Computed values

cadmium mercury zinc sulfide (CdHgZnS3) (P21, no. 4) | SevenNet-0 (machine-learned potential) | shear modulus (VRH average) 18.14 GPa | VRH-averaged elastic modulus E 49.02 GPa | polycrystalline Poisson's ratio ν (Hill average) 0.351 | aggregate compressional wave velocity VP 3.830 km s⁻¹ | polycrystalline transverse sound velocity 1.836 km s⁻¹ | θD from the mean sound velocity 211.9 K
BaAu2GaGe (Cmme), In substituting for Ga, 1 in 6 | GGA-PBEsol | electronic DOS in a window of about ±0.4 eV centered on the Fermi energy 0.495 states/eV per atom
Ni2AuIn (I-4m2), (100) surface, 5.7 Å film | HSE | calculated E_gap 0.00 eV
Mg-Cd-Ga compound MgCd2Ga (Cmcm, no. 63) | LDA (remark: doubtful: it includes the strain energy of another functional's geometry) | ΔEf -0.05 eV atom⁻¹
Co3Ga2Ge (Cmmm), neutral Co vacancy (next to 6 Co, 4 Ga and 4 Ge), 24-atom cell | GGA-PBEsol | mean outward relaxation of the nearest neighbours around the defect -0.019 Å | greatest distance moved by any host atom 0.074 Å
Y-Pt compound Y2Pt (Pnma, no. 62), (0 0 1) surface, 13.1-Å-thick slab | r2SCAN+D3(BJ)-ATM | electronic DOS in a window of about ±0.4 eV centered on the Fermi energy 0.921 states/eV per atom
In7As5Sb2 (Cm, no. 8), neutral vacant antimony site (Va_Sb) (site 1 of 2), 42-atom supercell, elemental reference states | HSE (remark: doubtful: it includes the strain energy of another functional's geometry) | ΔEf 2.26 eV
Au-Ag-In compound Au3Ag2In3 (P63/mcm, no. 193), (10-11) surface, 11.0-Å-thick slab | r²SCAN | average distance from each atom to its closest neighbor 2.752 Å | film thickness t from the outermost nuclear positions 11.06 Å | separation of the closest pair of atoms 2.701 Å
PbCs2F2Cl2 (I4/mmm, no. 139), (1 0 0) surface, 4.9-Å-thick slab | HSE | average distance from each atom to its closest neighbor 2.673 Å | film thickness t from the outermost nuclear positions 2.964 Å | separation of the closest pair of atoms 2.183 Å
Mn2Ge (P63/mmc), Ga substituting for Mn (11-fold site), 1 in 24 | GGA-PBEsol | substitutional energy 0.81 eV
CdZn2S3 (R3m), (11-20) surface, 3.9 Å film | HISS | conduction band minimum below the vacuum level 3.04 eV
Ba-Pd-Au-Zn compound Ba2PdAu3Zn4 (P-4m2, no. 115), neutral antisite gold on the zinc sublattice (Au_Zn) (site 3 of 3), 30-atom simulation cell | r²SCAN | electronic DOS in a window of about ±0.4 eV centered on the Fermi energy 0.425 states/eV per atom